Calculated properties

When interstitial Cr in AlSb (F-43m) is calculated with HSE06 (remark: the guest may have taken a host atom's site), the nearest-neighbor Cr-Al distance (charge state -1) is 2.56 angstrom.